Calculated properties

Fe3 Ge1 Ni12 (P4/mmm, No. 123); DFT (r2SCAN) (remark: the magnetic order is undecided); total magnetic moment per atom 1.06 Bohr magnetons per atom
B2 O6 Sn1 Ti1 (R3, No. 146); DFT (r2SCAN); total magnetic moment per atom 0.00 Bohr magnetons per atom
La4 O9 Zn3 (P2$_1$/c, No. 14); DFT (PBEsol); total magnetic moment per atom 0.00 Bohr magnetons per atom
cobalt monoboride (Pnma, No. 62); r²SCAN+rVV10; total magnetic moment per atom 0.00 Bohr magnetons per atom
Cd2 S4 Si1 (I$\bar{4}$2m, No. 121); DFT (r2SCAN); total magnetic moment per atom 0.00 Bohr magnetons per atom
Al1 Fe1 Lu1 (Amm2, No. 38); DFT (r2SCAN); total magnetic moment per atom 0.24 Bohr magnetons per atom; vs expt.: Al1 Fe1 Lu1 (MgZn2 type, P63/mmc): saturation moment per atom = 0.033 μB
Ca2 Rh1 Zn3 (R$\bar{3}$m, No. 166); r²SCAN+rVV10; total magnetic moment per atom 0.00 Bohr magnetons per atom
Ru1 Y2 (Pnma, No. 62); DFT (r2SCAN); total magnetic moment per atom 0.00 Bohr magnetons per atom
Cs1 Dy1 S2 (R$\bar{3}$m, No. 166); optB86b-vdW (remark: 4f moments left out); total magnetic moment per atom 0.00 Bohr magnetons per atom
Hg1 Se5 Zn4 (I$\bar{4}$, No. 82); r²SCAN+rVV10; total magnetic moment per atom 0.00 Bohr magnetons per atom
C1 Si1 Ti3 (Pm$\bar{3}$m, No. 221); DFT (r2SCAN); total magnetic moment per atom 0.00 Bohr magnetons per atom
Cu8 Ge1 Se6 (Pmn2$_1$, No. 31); hybrid DFT (HSE06); total magnetic moment per atom 0.00 Bohr magnetons per atom